Crystal, Space group, Theory, Result
monoclinic Ga₃CuZr₂, Cm, DFT-r2SCAN, "mean ε2 over 800–2500 nm (interband only, no Drude term) 30"
trigonal LaBaTlBr₆, P-31c, r²SCAN+rVV10, principal EFG component Vzz at the Tl site 4.46 ×10²¹ V/m²; ηQ(Tl) 0.00; principal EFG component Vzz at the Ba site 4.73 ×10²¹ V/m²; ηQ(Ba) 0.00; Ba quadrupolar coupling constant CQ (absolute value) 27.0 MHz; highest NQR transition frequency for Ba 13.5 MHz
monoclinic InLiNa₂F₆, P2₁/c, DFT-r2SCAN, average QTAIM atomic volume of Na 8.2 Å^3; average QTAIM atomic volume of Li 3.0 Å^3; average QTAIM atomic volume of In 11.0 Å^3; average QTAIM atomic volume of F 14.9 Å^3
RbLiFeSe2, I-4m2, DFT-HSE06, theoretical Eg 2.66 eV
monoclinic ZnAu₃Pd₆, P2₁/m, DFT-r2SCAN, theoretical Eg (with SOC) 0.00 eV
Ba3Pt2Sb3, Cmcm, r²SCAN+rVV10, average Bader charge of Ba 1.24 e; average Bader charge of Pt -1.18 e; average Bader charge of Sb -0.45 e
hexagonal PbCuPr, P6₃/mmc, DFT-r2SCAN, G-modulus 42.3 GPa; elastic modulus 106 GPa; Poisson's ratio σ 0.25; mass density 9.15 g cm⁻³; incompressibility K 66.1 GPa; universal anisotropic index 0.38
monoclinic Sc₆Ge₂SiSe₃, C2/m, DFT-r2SCAN, principal EFG component Vzz at the Ge site -1.63 ×10²¹ V/m²; ηQ(Ge) 0.28; Ge quadrupolar coupling constant CQ (absolute value) 7.73 MHz; highest NQR transition frequency for Ge 1.28 MHz; principal EFG component Vzz at the Si site -0.60 ×10²¹ V/m²; ηQ(Si) 0.29
tetragonal MgSc₂Si₂, P4/mbm, DFT-r2SCAN, Im ε_inter at ħω = 3 eV 11; Im ε_inter at ħω = 5 eV 9.1
tetragonal Pt₆CoCr, P4/mmm, DFT-r2SCAN, volume 14.7 A^3/atom
hexagonal potassium nickel trichloride, P6₃/mmc, DFT-HSE06, theoretical Eg 4.38 eV
Sr5B4TeO14, P4/mnc, DFT-r2SCAN, electron DOS mass mde 0.91 m₀; conduction band effective density of states Nc at 300 K 2.2e+19 cm⁻³; energy separation to the next conduction band 0.33 eV; hole effective mass mp* 3.1 m₀; hole DOS mass mdh 5.9 m₀; NV (300 K) 3.6e+20 cm⁻³